First-principles data

compound & space group & theory & elastic tensor component C$_{11}$ [GPa] & elastic tensor component C$_{12}$ [GPa] & elastic tensor component C$_{13}$ [GPa] & elastic tensor component C$_{22}$ [GPa] & elastic tensor component C$_{23}$ [GPa] & elastic tensor component C$_{33}$ [GPa] \\
\hline
GdY$_{3}$O$_{6}$ & C2, No. 5 & r2SCAN and HSE06 & 237 & 112 & 92.7 & 219 & 112 & 237 \\